{"formula": "amorphous SiO2 of low density", "case": "one He atom, at one cell's lowest site, centred 3.09 Å from the nearest atom of the undisturbed glass, closest contact He to O 3.10 Å, at rest", "xc": "r²SCAN+rVV10", "remark": "the glass is a bond-switching model", "harmonic vibrational frequency of the guest's highest mode with the glass atoms frozen [cm⁻¹]": 90, "harmonic vibrational frequency of the guest's 2nd highest mode with the glass atoms frozen [cm⁻¹]": 70}
{"formula": "p-OSG (SiCOH) with 2 CH3 per 3 Si (cell composition Si27C18O45H54)", "case": "one Ne atom, transition state with closest guest–host pair Ne···H at 2.93 Å, in one cell's bottleneck centred 2.93 Å from the nearest atom of the glass without the guest", "xc": "r²SCAN+rVV10", "remark": "the glass is a bond-switching model; what the saddle joins is unconfirmed; a lower path may be missing", "harmonic vibrational frequency of the guest's highest mode with the glass atoms frozen [cm⁻¹]": 30}
{"formula": "amorphous SiOCN with 11 at.% H (Si40O40N18C10H14 model)", "case": "one CH4 molecule, guest stationary in the most stable position of one cell, its centre 2.79 Å from the nearest atom of the empty glass, nearest guest–host pair H–H at 2.25 Å", "xc": "r²SCAN+rVV10", "remark": "the glass is a bond-switching model", "harmonic vibrational frequency of the guest's highest mode with the glass atoms frozen [cm⁻¹]": 3140, "harmonic vibrational frequency of the guest's 2nd highest mode with the glass atoms frozen [cm⁻¹]": 3120, "3rd highest harmonic normal-mode frequency of the gas species with the glass network fixed [cm⁻¹]": 3100, "4th highest harmonic vibrational wavenumber of the guest in the rigid glass [cm⁻¹]": 2990, "5th highest harmonic vibrational wavenumber of the guest in the rigid glass [cm⁻¹]": 1550, "6th highest harmonic vibrational wavenumber of the guest in the rigid glass [cm⁻¹]": 1540}